DFT-HSE06 predicts that Nb substituting for Hf (next to 1 S and 5 Se) in a sheet of Hf2 S2 Se4 Zr1 (1-in-6 replacement) has a calculated energy separation between the highest filled and lowest empty states of 0.743 eV.
WC predicts that Hg substituting for Li in rhombohedral lithium gallium ditelluride (LiGaTe2) [R3m, No. 160] (dopant: Hg, 7.69%) has a calculated energy separation between the highest filled and lowest empty states of 0.000 eV.